DFT results

crystal	system	method	remark	spin magnetic moment in the +1 charge state [μ_B]
monoclinic hafnium oxide	(Lu_Hf–F_i) defect complex	hybrid DFT (HSE06)	Lu_Hf–F_i(+1) can rearrange into a lower defect; the host may rearrange around Lu_Hf–F_i(+1); a lower state of Lu_Hf–F_i(+1) may be missing; Lu_Hf–F_i can rearrange into a lower defect	1